We ran HSE06 hybrid DFT on a random alloy of Gd₁.₇₅Y₀.₂₅O₃ (Ia3̄) and found that its calculated bandgap energy is 5.21 eV.

When In on Cd's site in Cu2CdGeSe2S2 (C2) is calculated with r2SCAN with HSE06 band edges, the donor level (0/+1) above Ev is 1.19 eV and the donor level (0/+1) below Ec is 0.01 eV.

We ran r2SCAN with HSE06 band edges on niobium replacing tungsten (NbW) in monoclinic Sr₃W₂O₉ (C2/c) (remark: further charges may be stable) and found that its number of unpaired electrons (q = +2) is 1, its number of unpaired electrons (q = 0) is 1 and its number of unpaired electrons (q = -1) is 0.00.

We ran r2SCAN meta-GGA on a (0 0 1) slab of monoclinic Ba₃B₆O₁₁F₂ (P2₁) (BaO termination above BO) and found that its outward displacement of the outermost O atoms relative to the slab centre is -0.17 Å and its outward displacement of the outermost Ba atoms relative to the slab centre is -0.20 Å.

We ran r2SCAN with HSE06 band edges on Si on S's site in La3AgSiS7 (P63) (site 6c at 0.09 0.26 0.52, in the growth that favours it most) (remark: further charges may be stable) and found that its charge-state +4 formation energy (EF at the VB maximum) is -0.26 eV, its charge-state +3 formation energy (EF at the VB maximum) is -0.40 eV, its charge-state +2 formation energy (EF at the VB maximum) is 0.19 eV, its charge-state +1 formation energy (EF at the VB maximum) is 1.79 eV, its charge-state 0 formation energy (EF at the VB maximum) is 3.27 eV and its charge-state -1 formation energy (EF at the VB maximum) is 5.27 eV.

When a (1 1 1) slab of orthorhombic Ba₂Pd₅In₄ (Fmmm) (half a layer of Pd termination above Ba) is calculated with r2SCAN meta-GGA, the workfunction is 2.87 eV.

When a (1 1 0) slab of monoclinic KB₅O₇(OH)₂·H₂O (P2₁/c) (H termination above BO, from the bulk band edges) is calculated with HSE06 hybrid DFT, the EA is 0.07 eV.

We ran r2SCAN+rVV10 on a neutral molybdenum vacancy (VMo) in hexagonal ordered W₀.₅Mo₀.₅S₂ (P6̄m2) (Mo-rich growth conditions) and found that its unrelaxed defect formation energy is 7.58 eV and its change in total magnetic moment is 0.0 μB.

When Fe on Sb's site in CdSbS2Cl (Pnma) is calculated with r2SCAN with HSE06 band edges (remark: further charges may be stable), the photoluminescence linewidth at 300 K for recombination of a valence-band hole with the defect in charge state -1 is 0.34 eV.

We ran r2SCAN+rVV10 with HSE06 band edges on a silver-on-tin antisite defect (AgSn) in orthorhombic Ag₂SnTe₂Se (Cmc2₁) (remark: further charges may be stable) and found that its double acceptor level (-2/-1) above Ev is 0.43 eV and its double acceptor level (-2/-1) below Ec is 0.10 eV.

When a magnesium-on-silver antisite defect (MgAg) in tetragonal Ag₂MgSnS₄ (I4̄) (Wyckoff site 2a, x = 0, y = 0, z = 0) is calculated with r2SCAN with HSE06 band edges (remark: further charges may be stable), the number of unpaired electrons (q = +1) is 0.00 and the number of unpaired electrons (q = 0) is 1.

We ran r2SCAN+rVV10 with HSE06 band edges on silicon replacing arsenic (SiAs) in triclinic Ba(AsF₆)₂ (P1) (Wyckoff site 1a, x = 0.9, y = 0.67, z = 0.74) (remark: further charges may be stable) and found that its number of unpaired electrons (q = 0) is 1 and its number of unpaired electrons (q = -1) is 0.00.

We ran r2SCAN meta-GGA on a self-trapped electron in orthorhombic BaSr₂O₃ (Immm) (remark: no self-trapped carrier was found) and found that its self-trapping energy EST is 0.00 eV.

We ran r2SCAN+rVV10 with HSE06 band edges on Zn on P's site in Sr2ZnP2 (Cmc21) (site 4a at 0 0.17 0.72, in the growth that favours it most) (remark: further charges may be stable) and found that its formation energy with the Fermi level at midgap is 1.72 eV.

When interstitial zirconium (Zrᵢ) in orthorhombic perovskite CaZrO₃ is calculated with r2SCAN with HSE06 band edges (remark: further charges may be stable), the transition level (+2/+4) above Ev is 4.31 eV, the transition level (+2/+4) below Ec is 1.33 eV, the double donor level (+1/+2) above Ev is 4.63 eV, the double donor level (+1/+2) below Ec is 1.01 eV, the donor level (0/+1) above Ev is 5.16 eV and the donor level (0/+1) below Ec is 0.48 eV.

When zinc replacing scandium (ZnSc) in cubic Sc₂O₃ (Wyckoff site 8a, x = 0, y = 0, z = 0) is calculated with HSE06 hybrid DFT, the triple donor level (+2/+3) above Ev is 0.74 eV and the triple donor level (+2/+3) below Ec is 4.98 eV.